Simulation summary

1. Cd2Zn3S4Se in I-4m2, #119, (100) facet, thickness t = 7.9 Å: N12 (remark: doubtful: it includes the strain energy of another functional's geometry) surface energy γ 0.3 J/m²
2. CuInSn2 in P4/mmm, #123, (110) facet, thickness t = 11.3 Å: HSE (remark: doubtful: it includes the strain energy of another functional's geometry) surface energy γ 0.4 J/m²
3. Te in Pm-3m, #221, (001) facet, thickness t = 9.5 Å: GGA-PBEsol (remark: doubtful: the cells may differ in a second way, such as a distortion that only some of them made, so their differences needn't come from the stated change) surface energy γ 0.2 J/m²
4. Ba2Fe2OSe2F2 in I4/mmm, #139, (100) facet, thickness t = 6.2 Å: HSE (remark: doubtful: it includes the strain energy of another functional's geometry) surface energy γ 0.9 J/m²